At the DFT-PBEsol level, BaTiNb₂O₈ in P3̄m1 (+1.5% [112̄0] uniaxial strain) shows a strain energy E_s of 0.970 meV atom⁻¹ and a uniaxial normal stress (compression negative) of 1.266 GPa.
According to DFT-PBEsol, TiV₄W in F4̄3m has a volume per atom of 14.0 Å^3/atom.
At the hybrid DFT (HSE06) level, 9R-BaRuO₃ in R3̄m (-0.8% [0001] uniaxial strain) shows a calculated band gap of 0.00 eV.
At the SevenNet-0 (machine-learned potential) level, Ni₂AuSi in P4/mmm shows a volume per atom of 12.6 Å^3/atom.
At the HSE06+D3 level, Hf3TeS2H3Br3 in Cm shows a formation energy referenced to the R3m phases of HfSHBr and HfTeHBr of 0.896 meV atom⁻¹.
At the WC level, SrZn2Al2 in P4/mmm (remark: without LO-TO splitting) shows a maximum zone-center phonon frequency (no LO-TO splitting) of 310 cm-1.
At the r2SCAN+SOC level, SnPb₅Si₂ in I4̄ shows a DOS near E_F (about ±0.4 eV) of 0.153 states/eV per atom.
According to PET-MAD-S 1.6 (machine-learned potential), Cs₂TeI₄ in I4/mmm has a formation energy from the elements of -1.25 eV/atom.